Computed values

When a surface Mo atom (bonded to 10 Mo, and to N of the adsorbate; 0.1 Å above the adsorbate-free surface's top heavy atom) beside intact adsorbed NF3 on pristine molybdenum (110) substrate (coverage 0.89 × 10¹⁴ cm⁻²) is calculated with r2SCAN+rVV10 (remark: at best metastable, as a reacted form is lower), the length of the shortest molybdenum–molybdenum bond is 2.72 Å, the longest Mo–Mo bond is 3.16 Å and the Mo–N bond length to the adsorbate is 2.29 Å.